compound & symmetry & case & theory & remark & work function [eV] \\
\hline
Nb$_{3}$WSe$_{8}$ & Cm & free-standing 2D crystal, 1-layer-thick film & vdW-DF2 & - & 5.80 \\
Y$_{3}$ScAl$_{4}$ & P4/mmm & (110) surface plane, d$_{slab}$ = 9.9 Å & r²SCAN & - & 3.26 \\
Co$_{4}$Pt$_{4}$Ni & I4/mmm & (100) surface plane, d$_{slab}$ = 7.9 Å & PBEsol+SOC & - & 4.95 \\
Ir$_{3}$Ni & - & (100)-oriented film, thickness ≈ 8 Å, Be substituted for the outermost Ir & HSE & - & 3.80 \\
ScNbGe & - & (001)-oriented film, about 7 Å thick, orientation given in the ordered crystal's axes, with arsenic in place of the outermost scandium & GGA-PBEsol & - & 4.43 \\
ZrTi$_{3}$Se$_{8}$ & - & neutral Ti vacancy (VTi) in a sheet, calculated in a cell of 36 atoms & HSE & doubtful & 6.13 \\
Zr$_{2}$S$_{3}$ & C2/m & (010) surface plane, d$_{slab}$ = 5.4 Å & HSE & doubtful & 4.41 \\
HfS & I4$_{1}$md & (110) surface plane, d$_{slab}$ = 3.6 Å & r²SCAN & - & 3.13 \\
HoPO4 & - & (110) film, about 10 Å thick, with Se for the outermost O & GGA-PBEsol & - & 4.73 \\
Pd$_{7}$Au$_{3}$ & C2/m & (110) surface plane, d$_{slab}$ = 7.6 Å & GGA-PBEsol & - & 5.21 \\
PtAg$_{8}$ & I4/mmm & (001) surface plane, d$_{slab}$ = 8.0 Å & HISS & - & 4.21 \\
CrRu$_{2}$ & C2/m & (100) surface plane, d$_{slab}$ = 18.5 Å & v2-sregTM & - & 4.51 \\
CoGe & Pnma & (001) surface, 6.0 Å film & r²SCAN & - & 4.73 \\
CaScSb & I4/mmm & (100) surface plane, d$_{slab}$ = 4.5 Å & GGA-PBEsol & - & 3.07 \\
La$_{3}$RhSe$_{2}$ & I4/mmm & (100) surface plane, d$_{slab}$ = 8.5 Å & GGA-PBEsol & - & 2.89 \\
PtB & P$\bar{3}$m1 & (10$\bar{1}$0) surface plane, d$_{slab}$ = 13.3 Å & HSE & doubtful & 5.53 \\